First-principles data

Crystal; Symmetry; Case; Functional; Remark; Result
hydroxylated β-Ga2O3(010), with 5.8 terminal OH and 5.8 bridging OH per nm²; -; "surface O atom (bonded to 2 Ga, and to Al of the adsorbate; 1.8 Å below the adsorbate-free surface's top heavy atom) beside the adsorbed product of the step O-H* + AlCl3 → O-AlCl2* + HCl, coverage 0.73 per nm²"; r²SCAN ΔSCF on r²SCAN+rVV10 geometries; "its lab check passed, but had no case like this; the product may have lower forms"; "BE(O 1s) relative to E_vac of the surface prior to adsorption (single-line experimental calibration) 535.74 eV; ΔBE(O 1s) vs. the substrate peak 0.00 eV; initial-state contribution to the O 1s core-level shift relative to the substrate peak -0.36 eV; O 1s final-state shift vs. the substrate line 0.36 eV"
aqueous [WO3(C2H4O2)(H2O)]²⁻; -; "distorted octahedral, singlet, ligand bound by 2 alcohol O; ligand, in any protonation state: ethylene glycol"; ωB97M-V/SMD//B3LYP-D4 with no outer waters; -; "HOMO energy -8.998 eV; LUMO eigenvalue (state may have diffuse character) 1.100 eV; solvation free energy (continuum model) -959.9 kJ mol⁻¹; electric dipole moment with respect to the center of mass 11.04 D"
one F atom on free-standing graphene with a six-atom hole (one ring) whose 6 rim atoms each carry one H; -; -; r²SCAN+rVV10; barely checked against measurements; energy of the deepest site relative to adsorption on the pristine sheet -1.24 eV
reaction Rh(MeCp)(chd)* → Rh(MeCp)* + chd* on Rh(211) precovered with 1.7 (MeCp) per nm²; -; 1.78 nm² cell, chd: 1,3-cyclohexadiene; optB88-vdW//rev-vdW-DF2; "the same calculation in rev-vdW-DF2 missed its lab check on clean surfaces' barriers; the layer has a lower arrangement that the search missed; DFT didn't follow the whole path"; ETS relative to the gas-phase reactant -1.22 eV
SiH2CH3 adsorbed on silicon-terminated RhSi(011) with the MnP structure (lattice axes b < a < c) and a precoverage of 8.8 Cl per nm²; -; supercell area of 1.58 nm²; rev-vdW-DF2; this method missed its lab check on clean surfaces; "E_f [CH4(g)/SiH4(g)/H2(g) reference] -0.58 eV; change in E_ads with respect to the pristine surface (positive = less strongly bound) 0.45 eV"
interstitial O near the a-HfO2/a-Al2O3 interface; -; 0.9 Å deep in the amorphous Al2O3 measured from interface #2, number of bonds: 2 to O for charge +2 e, 2 to Al and 2 to Hf for charge -2 e; hybrid DFT (HSE06); "one site in one model; a metastable level; includes a wider rearrangement of the stack; the defect moves or rebonds away from this site; not converged with the cell's size; this method missed its lab check"; "(-1/-2) charge transition level above the VBM of amorphous Al2O3 1.19 eV; trap level (-1/-2) below EC of a-Al2O3 4.25 eV"
4H-SiC; -; P dopant on a Si site next to a Cl dopant on a C site, charge-state-specific ground-state geometry; DD-r²SCAN; not checked against measurements; "relaxation volume in charge state 0 12.3 Å3; biaxial strain coefficient of the formation energy, (001) plane, tensile strain positive, charge state q = 0 -266 meV/%; minimum ∂E_form/∂ε over orientations, uniaxial tension along [100] with lateral relaxation, charge state 0 -123 meV/%; maximum ∂E_form/∂ε over orientations, uniaxial tension along [100] with lateral relaxation, charge state 0 -72 meV/%"
cubic Au; #225; Hf substituting for Au at the (111) coherent twin boundary, bulk site taken as the zero of energy; RPBE on rescaled r²SCAN geometries (VASP); not checked against measurements; "segregation energy in a hexagonally stacked layer 0.0 Å from the fault centre 0.032 eV; site energy ΔE in a cubic (ABC) stacking environment, 2.4 Å from the central plane of the planar defect -0.008 eV"